DFT results

1. alpha-quartz SiO₂ (P3₂21, no. 154), Zr substitutional on Si adjacent to an O monovacancy, charge state -1, total spin 1/2, approximate point group C1: PBEsol on HSE06 geometries integrated spin density summed over all O sites 0.26 electrons, integrated spin density summed over all Si sites 0.15 electrons, integrated spin density summed over all Zr sites 0.58 electrons